Computed values

formula & symmetry & system & functional & isotropic hyperfine interaction with the oxygen-17 nucleus [MHz] & ¹⁷O dipolar hyperfine coupling T (A∥ = a_iso + 2T) [MHz] & ¹⁷O quadrupolar coupling constant C_Q [MHz] & spin density integrated over the atom's Voronoi cell [electrons] \\
\hline
monoclinic hafnium oxide & - & W_Hf-Mg_Hf pair, charge -1, spin 1/2, about C1 symmetry, nucleus: O with 3 Hf at 2.15 to 2.26 Å and 1 W at 2.17 Å, 2.17 Å from the atom with the most spin & PBEsol on HSE06 geometries & -1.21 & -4.55 & -1.94 & 0.041 \\
θ-Al2O3 & C2/m & Mg on Al's site next to N on O's site, charge +1, spin 1/2, on the O site with 3 Al at a mean 1.83 Å and the Al site with 6 O at a mean 1.93 Å, about C1 symmetry, nucleus: O with 1 N at 1.38 Å and 2 Al at 1.86 to 2.23 Å, 1.38 Å from the atom with the most spin & DD-PBE0 on HSE06 geometries & -26.1 & -35.2 & -12.0 & 0.184 \\